{"formula": "ZrMoWO₈", "sg": "P3m1, No. 156", "xc": "r2SCAN+D3(BJ)", "remark": "doubtful: it relaxed to a cell whose proportions differ from the given one's by over 8%", "energy of mixing ΔE_mix (reference states: ZrMo₂O₈ and ZrW₂O₈, both in space group P3̄m1) [meV atom⁻¹]": 0.263}